crystal	space group	functional	minimum energy separation to the next conduction band for states near the CBM [eV]	magnitude of the exchange splitting of the conduction band edge [eV]	interband spacing to the next-higher band at the electron band edge [eV]	smallest separation ΔE_min to the next band for near-edge hole states [eV]	lowest hole effective mass in any crystal direction [mₑ]	absolute VBM offset between spin channels [eV]
K2TiHF7	P21/m	r2SCAN+U+rVV10	0.00	0.00	0.04	0.00	7.13	0.00